Calculated properties

Crystal	Symmetry	System	Theory	Remark	Result	experiment
Ba2LaTaO6	C2/m	(010) surface, 12.1 Å film	SevenNet-0 (machine-learned potential)	-	surface energy σ 0.90 J/m2	-
Ga3NPAs (010) surface	Cm	5.5 Å film	GGA-PBEsol	-	surface energy σ 0.84 J/m2	-
YTaC2 (11-20) surface	R-3m	8.1 Å film	RPBE	-	D(E) averaged from about 0.2 eV below to about 0.2 eV above EF 0.300 states/eV per atom	-
half-Heusler YPtBi	-	Co at the Pt position, 1 in 8	GGA-PBE	doubtful: it includes the strain energy of another functional's geometry	substitution energy E_sub 1.86 eV	-
HfTiSi3Ge	Cm	neutral Si vacancy (next to 1 Ge, 1 Si and 4 Ti), 24-atom cell, from the pure elements	r2SCAN meta-GGA	-	formation enthalpy 0.50 eV	-
L10 NiFe (110) surface	P4/mmm	8.7 Å film	r2SCAN meta-GGA	doubtful: it includes the strain energy of another functional's geometry	surface energy σ 2.55 J/m2	-
kyanite (Al2SiO5)	P-1	neutral O vacancy (site 5 of 10), 32-atom cell, from the pure elements	r2SCAN meta-GGA	doubtful	formation enthalpy 7.49 eV	-
shcherbinaite (V2O5)	-	(010) surface, 17.5 Å film	revTPSS	-	electron affinity 5.51 eV	V2O5 (Pmmn): electron affinity = 6.46 eV
Si6CSnGe4	Cm	-	GGA-PBE	-	D(E) averaged from about 0.4 eV below to about 0.4 eV above EF 0.126 states/eV per atom	-
Ta2Nb2Mo2C3 (001) surface	C2/m	14.0 Å film	GGA-PBEsol	-	mean nearest-neighbour (NN) spacing 2.132 Å; extent of the slab's atomic coordinates along the surface normal 11.84 Å; minimum nearest-neighbour distance 2.116 Å	-
ordered InP0.5As0.5	R3m	Si at the In position (next to 4 As), 25% Si	r2SCAN meta-GGA	doubtful	net spin magnetisation per cell 0.049 μ_B; max. atomic spin moment ms 0.015 μ_B	-
MgLa6Al	P4/mmm	-	r2SCAN meta-GGA	-	D(E) averaged from about 0.4 eV below to about 0.4 eV above EF 1.251 states/eV per atom	-